crystal & system & functional & remark & log10 of the uptake rate on TiN(100) over that on SiO$_2$ at 250 °C & log10 of the uptake rate on TiN(100) over that on SiO$_2$ at 400 °C & log10 of the uptake rate on TiN(100) over that on SiO$_2$ at 550 °C \\
\hline
pristine TiN(100) against an amorphous SiO$_2$ surface carrying 4.1 OH groups per nm² & initial uptake of WCl5 with no inhibitor, 10 Pa precursor partial pressure & transition-state theory on r2SCAN+rVV10 (no better than guessing on published processes) & this method missed its lab check on sticking probabilities; first steps on ideal surfaces, not a film's selectivity; one patch of a glass that a learned potential made; the slab has a lower form; this approach missed its lab check on selectivity; uptake on TiN(100) may be too high & 0.1 & 0.7 & 1.2 \\